[r²SCAN] Ba3MnN3 (#176), (0001)-oriented surface, thickness t = 13.6 Å: work function Φ = 2.44 eV
[HSEsol] AgMgSc4Zn2 (#166), (11-20)-oriented surface, thickness t = 7.2 Å: work function Φ = 3.96 eV
[HSE12s] Nb2Pt, (101)-oriented film, ca. 12 Å thick, outermost niobium exchanged for tantalum: work function Φ = 4.53 eV
[HSE06] Al2GeMn, (001)-oriented film, around 8 Å in thickness, indices relative to the ordered structure's axes (remark: doubtful): work function Φ = 4.20 eV
[HSE06] CaGaPdZn (#160), (11-20)-oriented surface, thickness t = 4.3 Å (remark: doubtful): work function Φ = 3.82 eV
[MS0] O4PtSn (#65), (0 1 0)-oriented surface, thickness t = 13.2 Å: work function Φ = 6.26 eV
[TASK] PtPd3 (P-6m2), (11-20) surface, 6.8 Å film: work function Φ = 4.31 eV
[r²SCAN] CoSiV (#186), (11-20)-oriented surface, thickness t = 5.8 Å: work function Φ = 4.88 eV
[PBEsol] GaSe2Y3 (#71), (0 1 0)-oriented surface, thickness t = 14.4 Å: work function Φ = 3.48 eV
[PBEsol] FeIr2Ti3 (#123), (1 1 0)-oriented surface, thickness t = 4.1 Å: work function Φ = 4.23 eV
[r²SCAN] Ni7Pt3 (#12), (1 1 0)-oriented surface, thickness t = 14.0 Å: work function Φ = 4.70 eV
[BEEF-vdW] Y6Ga2Al (P-62m), (10-10) surface, 6.7 Å film: work function Φ = 3.10 eV
[HSE06] AsLaNZn (#160), (11-20)-oriented surface, thickness t = 5.9 Å: work function Φ = 4.01 eV
[r²SCAN+D3(BJ)] AsCaPPd2 (#107), (1 0 0)-oriented surface, thickness t = 8.4 Å: work function Φ = 4.07 eV
[PBEsol] La2OSn, (001)-oriented film, thickness ≈ 9 Å, indices referred to the ordered cell, Y substituted for the outermost La: work function Φ = 3.79 eV
[PBEsol] CoFe2Mn (#25), (1 1 0)-oriented surface, thickness t = 10.2 Å: work function Φ = 4.28 eV
[BEEF-vdW] CNNbTi (#109), (1 1 0)-oriented surface, thickness t = 6.1 Å: work function Φ = 3.93 eV
[r²SCAN] MgRh3In2 (P-3m1), (10-10) surface, 11.6 Å film: work function Φ = 4.32 eV
[HSE06] GaMg2PtSr (#107), (1 0 0)-oriented surface, thickness t = 4.4 Å: work function Φ = 2.77 eV
[r²SCAN+SOC] Al2GaGeLa2 (#187), (11-20)-oriented surface, thickness t = 4.3 Å: work function Φ = 3.57 eV
[HSE06] CaTl3 (#221), (1 1 1)-oriented surface, thickness t = 16.5 Å: work function Φ = 3.50 eV
[HSE06] CoNi2Pt3 (#12), (1 0 0)-oriented surface, thickness t = 6.5 Å: work function Φ = 4.75 eV
[HSE06] CuTa2W, (110)-oriented film, thickness ≈ 9 Å: work function Φ = 4.87 eV
[PBEsol] Au8Pd2Y, (100)-oriented film, thickness ≈ 7 Å, indices referred to the ordered cell, Ag substituted for the outermost Au: work function Φ = 4.68 eV